DFT results

[AM05] Br4 I2 Rb2 Ti1 (010) surface [No. 12], 7.5 Å film: ionization potential = 5.8 eV
[HSE06] Mn1 Pt2 Se6 [No. 12], 2D sheet, 1 layer: ionization potential = 5.7 eV
[r2SCAN] Cs5 Cu1 Sb2 (11-20) surface [No. 166], 9.5 Å film: ionization potential = 2.1 eV
[r2SCAN] hexagonal cesium vanadium trichloride (11-20) surface, 10.8 Å film (remark: not the ground state): ionization potential = 3.5 eV
[r2SCAN] Cu1 Gd1 O2, film, in (11-20) orientation,, about 7 Å thick (on the ordered crystal's own axes), with Ga for the outermost Gd: ionization potential = 5.4 eV
[rev-vdW-DF2] BiIn2SbTe6 [Pm], sheet, 2 layers (remark: doubtful): ionization potential = 4.9 eV
[r2SCAN] K2 O5 S2 (010) surface [No. 11], 12.3 Å film: ionization potential = 5.8 eV
[r2SCAN] Ag1 Cd1 In1 S3 (010) surface [No. 8], 8.1 Å film: ionization potential = 6.0 eV
[TASK] Al1 P1 S1 Zn1, film, in (11-20) orientation,, about 13 Å thick (on the ordered crystal's own axes), with As for the outermost P: ionization potential = 6.1 eV
[r2SCAN] AgInSe2 [R3m], (11-20) surface, 4.3 Å film: ionization potential = 6.1 eV
[r2SCAN+D4] Mg1 O4 Zn3 (100) surface [No. 139], 10.6 Å film: ionization potential = 4.9 eV
[r2SCAN] Cs1 La1 Te2 (11-20) surface [No. 160], 4.7 Å film: ionization potential = 5.0 eV
[PBEsol] GaAl2P3 [C2221], (110) surface, 15.5 Å film: ionization potential = 5.6 eV
[r2SCAN+rVV10] SrGaAlSe4 [P4/nbm], (101) surface, 12.0 Å film: ionization potential = 6.0 eV
[HSE06] Hg1 Se4 Zn3 (11-20) surface [No. 156], 10.1 Å film: ionization potential = 6.1 eV
[mBEEF] Ba2 Br2 Hg1 O2 (010) surface [No. 12], 10.6 Å film: ionization potential = 5.5 eV
[vdW-DF] Se4 Tl4 Zr1 [No. 12], 2D sheet, 2 layers: ionization potential = 4.4 eV
[r2SCAN+D3(BJ)] Al2 Ga2 N1 P3 (11-20) surface [No. 160], 3.7 Å film: ionization potential = 6.0 eV
[HSE06] Ga3 In2 P2 Sb3 (010) surface [No. 8], 4.2 Å film: ionization potential = 5.4 eV
[r2SCAN] BiSbTe3, sheet (remark: doubtful): ionization potential = 5.3 eV
[BLYP] Hf1 Se3 Tl2 (010) surface [No. 11], 7.9 Å film: ionization potential = 5.1 eV
[HSE06] BaNiF6 [R-3m], (11-20) surface, 11.0 Å film: ionization potential = 10.5 eV
[PBEsol] wurtzite aluminium phosphide (11-20) surface [No. 186], 7.7 Å film: ionization potential = 5.9 eV
[PBEsol] Au1 Br4 Fr5 (100) surface [No. 139], 10.3 Å film: ionization potential = 4.5 eV
[HSE12+SOC] SrInClBr2 [P21/m], (010) surface, 11.8 Å film: ionization potential = 6.3 eV
[r2SCAN+D4] Cs2ThI6 [P-3m1], (0001) surface, 6.8 Å film: ionization potential = 6.2 eV
[LDA] CsNiBr3 (cesium nickel tribromide) [No. 194], (11-20) face, 14.8 Å film: ionization potential = 5.1 eV
[PBEsol] Co1 H6 K1 Rb2 (110) surface [No. 225], 11.7 Å film: ionization potential = 2.6 eV
[r2SCAN+rVV10+SOC] ZrPtSe4 [C2/m], sheet, 1 layer: ionization potential = 5.5 eV
[MS0] SiO2 (silicon dioxide) [No. 14], (001) face, 4.1 Å film: ionization potential = 8.6 eV [experimental value: SiO2 (amorphous): ionisation energy 9.4 eV]
[HSE12s+SOC] Cu2 Hg1 S3 Se1 Si1 (010) surface [No. 8], 15.5 Å film: ionization potential = 6.5 eV
[r2SCAN+rVV10] RhAlCl6, sheet: ionization potential = 7.3 eV